PET-MAD (a learned potential) gives oxygen on a monolayer of Co on Co on Ni(111) a O adsorption energy at 1/4 ML of -4.11 eV, a O adsorption energy from 1/4 to 1/2 ML of -3.40 eV, a O adsorption energy from 1/2 to 1 ML of -2.25 eV and a upright O vibration at 1/4 ML of 540 cm⁻¹. BEEF-vdW (VASP, free layers: 2, k points: 12, layers: 4, spin orbit: False) gives chemisorbed oxygen on two monolayers of Re on Ta(110) at -4.9% strain a O adsorption energy at 1/4 ML of -3.88 eV, a O adsorption energy from 1/4 to 1/2 ML of -3.26 eV, a O adsorption energy from 1/2 to 1 ML of -2.68 eV, a change in work function at 1/4 ML of -0.03 eV and a upright O vibration at 1/4 ML of 514 cm⁻¹. the mean of r²SCAN and BEEF-vdW predicts that atomic oxygen on a -1.5% strained Be(0001) surface (remark: the structure didn't stay intact) has a O adsorption energy at 1/4 ML of -3.83 eV, a O adsorption energy from 1/4 to 1/2 ML of -3.45 eV, a O adsorption energy from 1/2 to 1 ML of -0.792 eV, a change in work function at 1/4 ML of 0.36 eV and an energy of swapping the top two layers under oxygen of 0.00 eV/atom. PET-MAD (a learned potential) predicts that oxygen on a monolayer of W on Ti on Nb(110) at -2.5% strain has a O adsorption energy at 1/4 ML of -5.40 eV, a O adsorption energy from 1/4 to 1/2 ML of -5.07 eV, a O adsorption energy from 1/2 to 1 ML of -4.21 eV and a upright O vibration at 1/4 ML of 496 cm⁻¹. PET-MAD (a learned potential) predicts that chemisorbed oxygen on two monolayers of Re on Nb(110) at -4.8% strain has a O adsorption energy at 1/4 ML of -4.60 eV, a O adsorption energy from 1/4 to 1/2 ML of -4.46 eV, a O adsorption energy from 1/2 to 1 ML of -3.79 eV and a upright O vibration at 1/4 ML of 523 cm⁻¹. PET-MAD (a learned potential) predicts that atomic oxygen on the Tc monolayer supported on Pt(111) has a O adsorption energy at 1/4 ML of -4.84 eV, a O adsorption energy from 1/4 to 1/2 ML of -4.43 eV, a O adsorption energy from 1/2 to 1 ML of -3.85 eV and a upright O vibration at 1/4 ML of 497 cm⁻¹. PET-MAD (a learned potential) gives atomic oxygen on a +3% strained Y(0001) surface a O adsorption energy at 1/4 ML of -7.42 eV, a O adsorption energy from 1/4 to 1/2 ML of -7.28 eV, a O adsorption energy from 1/2 to 1 ML of -7.35 eV and a upright O vibration at 1/4 ML of 195 cm⁻¹. PET-MAD (a learned potential) gives chemisorbed oxygen on two monolayers of Pd on Nb(110) at +2% strain a O adsorption energy at 1/4 ML of -2.47 eV, a O adsorption energy from 1/4 to 1/2 ML of -1.87 eV, a O adsorption energy from 1/2 to 1 ML of -0.94 eV and a upright O vibration at 1/4 ML of 328 cm⁻¹. the mean of r²SCAN and BEEF-vdW gives oxygen on a monolayer of Co on Ru(0001) at -4.8% strain a O adsorption energy at 1/4 ML of -2.88 eV, a O adsorption energy from 1/2 to 1 ML of -1.71 eV, a change in work function at 1/4 ML of 0.56 eV and an energy of swapping the top two layers under oxygen of 0.14 eV/atom. the mean of r²SCAN and BEEF-vdW gives O* on the Ni monolayer of Ni/Zn/Cu(111) with +3% applied strain a O adsorption energy at 1/4 ML of -2.57 eV, a O adsorption energy from 1/4 to 1/2 ML of -1.92 eV, a O adsorption energy from 1/2 to 1 ML of -0.393 eV, a change in work function at 1/4 ML of 0.58 eV, a upright O vibration at 1/4 ML of 458 cm⁻¹ and an energy of swapping the top two layers under oxygen of 0.029 eV/atom. PET-MAD (a learned potential) predicts that atomic oxygen on a -3% strained Pt(111) surface has a O adsorption energy at 1/4 ML of -1.87 eV, a O adsorption energy from 1/4 to 1/2 ML of -0.959 eV, a O adsorption energy from 1/2 to 1 ML of 0.415 eV and a upright O vibration at 1/4 ML of 489 cm⁻¹. r²SCAN (our DFT code, four layers) gives oxygen on Sc(0001) at +0.7% strain a O adsorption energy at 1/4 ML of -6.87 eV and a upright O vibration at 1/4 ML of 277 cm⁻¹. BEEF-vdW (Quantum ESPRESSO, free layers: 2, k points: 12, layers: 4) predicts that oxygen on Nb(110) has a O adsorption energy at 1/4 ML of -4.63 eV and a change in work function at 1/4 ML of -0.01 eV. r²SCAN (VASP, free layers: 2, k points: 12, layers: 4) predicts that the O/Be(1 ML)/Co/Be(0001) system subjected to +4% strain has a O adsorption energy at 1/4 ML of -4.44 eV, a O adsorption energy from 1/4 to 1/2 ML of -4.52 eV, a O adsorption energy from 1/2 to 1 ML of -3.42 eV and a upright O vibration at 1/4 ML of 475 cm⁻¹. PET-MAD (a learned potential) predicts that atomic oxygen on a -4.8% strained Ni(111) surface has a O adsorption energy at 1/4 ML of -3.32 eV, a O adsorption energy from 1/4 to 1/2 ML of -2.02 eV, a O adsorption energy from 1/2 to 1 ML of 0.0926 eV and a upright O vibration at 1/4 ML of 588 cm⁻¹. PET-MAD (a learned potential) predicts that an oxygen adlayer on Pt(111) with the second metal layer replaced by Cu has a O adsorption energy at 1/4 ML of -1.94 eV, a O adsorption energy from 1/4 to 1/2 ML of -1.12 eV, a O adsorption energy from 1/2 to 1 ML of -0.00255 eV and a upright O vibration at 1/4 ML of 453 cm⁻¹. the mean of r²SCAN and BEEF-vdW gives O adsorbed on monolayer Al on Rh(111) under +0.7% strain a O adsorption energy at 1/4 ML of -4.73 eV, a O adsorption energy from 1/4 to 1/2 ML of -4.63 eV, a O adsorption energy from 1/2 to 1 ML of -4.82 eV, a upright O vibration at 1/4 ML of 479 cm⁻¹ and an energy of swapping the top two layers under oxygen of 0.97 eV/atom.